When a S-on-O substitution in alpha-alumina (most stable geometry for each charge state) is calculated with HSE06 hybrid DFT (remark: not checked against measurements), the relaxation volume ΔV_rel of the 0 charge state is 13.7 Å^3, the biaxial strain coefficient of the formation energy, (001) plane, tensile strain positive, charge state q = 0 is -348 meV/%, the dE_f/dε for uniaxial stress ∥ [100] (ε > 0 in tension, q = 0, min. over orientations) is -123 meV/% and the strain sensitivity of the defect formation energy under [100] uniaxial tensile stress, signed maximum over orientations (q = 0) is -120 meV/%.
We ran HSE06 hybrid DFT on Ga on Ge's site next to Sb on Ge's site in rutile GeO2 in P42/mnm (in its lowest form at each charge) (remark: not checked against measurements) and found that its relaxation volume ΔV_rel of the 0 charge state is 9.0 Å^3, its biaxial strain coefficient of the formation energy, (001) plane, tensile strain positive, charge state q = 0 is -143 meV/% and its strain derivative of the defect formation energy under uniaxial tension along [100], charge state 0 is -39 meV/%.
We ran DD-r²SCAN on Sr on Hf's site next to Ta on Hf's site in HfO2 in Pca21 (in its lowest form at each charge) (remark: not checked against measurements) and found that its relaxation volume ΔV_rel of the -2 charge state, Fermi energy at the valence band edge is 13.7 Å^3 and its relaxation volume for q = -2, EF at the CBM is 10.0 Å^3.
When interstitial Ga in rhombohedral LaAlO3 in R-3c (in the lowest form on its migration path) is calculated with DFT (PBEsol) (remark: rough, as the host's stress is far from linear; a rival form or path lies close; not checked against measurements), the relaxation volume ΔV_rel of the +1 charge state, Fermi energy at the valence band edge is 22.6 Å^3 and the relaxation volume for q = +1, EF at the CBM is 21.4 Å^3.